Crystal, Theory, Remark, Stretched Ir-O bond length in the TS geometry (bond breaking) [Å], "Absolute value of the transition-state imaginary frequency, frozen slab [1/cm]", "q_ads(TS), net Bader charge [e]", E_ZPE(TS) − E_ZPE(IS) [eV]
reaction IrCp(CO)* → Ir(Cp)* + CO* on Ir(100), rev-vdW-DF2, an earlier saddle may be higher, 2.40, 89, -0.50, -0.05